formula; case; method; remark; new Cl–Zn bond length in the product [Å]
fluorine-passivated wurtzite ZnO(10-10) with 11.9 fluorine atoms per nm²; ligand transfer F* + HfCl4 → Cl* + HfFCl3, which hands Cl to a top Zn atom (originally bonded to 4 F and 1 O), 1.34 nm² surface cell; r2SCAN+rVV10; the surface is metastable, as it has a lower form; 2.29